Calculated properties

compound & space group & system & method & remark & m$_e$* [m₀] \\
\hline
SnAu$_2$BaSeO$_3$ & P1, triclinic & - & r2SCAN & - & 0.54 \\
YOBr & R$\bar{3}$m, rhombohedral & in the YOCl lattice & r2SCAN+D3(BJ) & - & 1.22 \\
CdVI$_4$ & C2/m, monoclinic & - & rev-vdW-DF2 & doubtful: the gap is so narrow that the bands may be inverted & 0.44 \\
Sr4PbSnS6 & C2/m & - & EV93 & doubtful & 0.26 \\